Computed values

In2 S1 Se2 (space group P-3m1, trigonal), (0001) in-plane biaxial strain of +2%, no out-of-plane cell relaxation | PBEsol+D3(BJ) | computed smallest direct gap 0.672 eV
Be1 Hg3 Se6 Zn2 (space group Cm, monoclinic), in the BeHg3Zn2S6 lattice | r2SCAN (remark: doubtful: a control may not isolate what it is meant to, or may not be quite as described) | computed smallest direct gap 0.732 eV
Bi2 Ga1 Sb1 Te6, nanosheet | HSE03 | computed smallest direct gap 0.949 eV
alpha-germanium nitride | PBEsol | computed smallest direct gap 2.283 eV
Hf1 Mg2 O6 Si1 (space group R3, rhombohedral) | HSE06@PBE | computed smallest direct gap 6.695 eV
Cd3 Mg3 S5 Te1 (space group P3m1, trigonal), [0001], [1-100] shear strain component = +2.25% | PBE0@PBE | computed smallest direct gap 1.688 eV
tin diselenide, nanosheet, isotropic in-plane strain of +3% | HSE06 | computed smallest direct gap 1.877 eV
KSbO3 (space group Pnma) | PBEsol | computed smallest direct gap 0.156 eV